1. amorphous In-Zn oxide (In:Zn = 1:5), O atom (bonded to 1 In and 3 Zn; 3.80 Å from the defect) at an O vacancy holding two H (charge 0; as two H on metals; the missing O was bonded to 3 In; nearest metals In at 2.0 Å, In at 2.3 Å, In at 2.8 Å, Zn at 3.5 Å and Zn at 3.6 Å): HSE06 on r2SCAN geometries (remark: such values missed their lab check; a learned potential made the glass) C_Q(¹⁷O) -2.33 MHz
2. reaction Rh(acac)(CO)2* → Rh(acac)(CO)* + CO* on Rh(211), acac: acetylacetonate: harmonic transition-state theory on r2SCAN+rVV10//rev-vdW-DF2 (remark: the same calculation in rev-vdW-DF2 missed its lab check on barriers; the slab's lower magnetic state isn't used) log10(k$_{1}$/s⁻¹), forward step, T = 200 °C 11.8, log10(k$_{1}$/s⁻¹), forward step, T = 300 °C 12.0, log10(k$_{1}$/s⁻¹), forward step, T = 400 °C 12.2, log10 k$_{b}$ (s⁻¹ per site, unit coverages) at 300 °C 9.1, log10 of the probability of reaction per surface impingement from the gas at 300 °C 0.0